single In atom adsorbed on clean GaN(10-10), prior to any reaction with the substrate by PBEsol (remark: the same calculation in r2SCAN+rVV10 missed its lab check) -> binding energy against the free atom (positive if bound) 2.14 eV
single Ta atom adsorbed on bare Si(100) in the p(2×2) asymmetric-dimer reconstruction, prior to any reaction with the substrate by HSE06+D3(BJ)//r2SCAN+rVV10 (remark: the same calculation in r2SCAN+rVV10 missed its lab check; may include a change of the surface itself; the program warned about an electronic state) -> binding energy against the free atom (positive if bound) 6.56 eV
single Rh adatom on one-layer MoS₂, prior to any reaction with the substrate by r2SCAN+rVV10 (remark: this method missed its lab check) -> binding energy against the free atom (positive if bound) 2.98 eV
single W adatom on hydroxylated α-Al2O3(0001), with 15.3 bridging OH per nm², prior to any reaction with the substrate by r2SCAN+rVV10 (remark: this method missed its lab check) -> binding energy against the free atom (positive if bound) 0.91 eV
a single In adatom on TiN(111), with a full layer of O in the places of the next N, unreacted with the surface by r2SCAN+rVV10 (remark: this method missed its lab check; an idealized termination) -> binding energy against the free atom (positive if bound) 2.77 eV
a single Sb adatom on bare monoclinic HfO2(-111), unreacted with the surface by r2SCAN+rVV10 (remark: this method missed its lab check) -> binding energy against the free atom (positive if bound) 1.22 eV
single Ir adatom on one-layer WSe₂, prior to any reaction with the substrate by rev-vdW-DF2 (remark: the same calculation in r2SCAN+rVV10 missed its lab check) -> binding energy against the free atom (positive if bound) 2.84 eV
single Ru adatom on α-cristobalite SiO2(101) with 4.9 NH2 per nm², prior to any reaction with the substrate by rev-vdW-DF2 (remark: the same calculation in r2SCAN+rVV10 missed its lab check; may include a change of the surface itself; an atom lies within the surface; the surface is metastable, as it has a lower form) -> binding energy against the free atom (positive if bound) 2.43 eV
a single Ru adatom on monolayer WS2, unreacted with the surface by PBEsol (remark: the same calculation in r2SCAN+rVV10 missed its lab check) -> binding energy against the free atom (positive if bound) 3.46 eV
single Ir adatom on Ru(0001), with a quarter layer of O in hcp hollows (2×2), reacted surface configurations included by r2SCAN+rVV10 (remark: this method missed its lab check; it reacts with the surface, and a lower structure may well be missing; the slab's magnetism may be an artefact) -> binding energy against the free atom (positive if bound) 4.94 eV
a single Ru adatom on θ-TaN(0001), with a full layer of NH in the places of the next N, unreacted with the surface by PBEsol (remark: the same calculation in r2SCAN+rVV10 missed its lab check; an idealized termination) -> binding energy against the free atom (positive if bound) 3.67 eV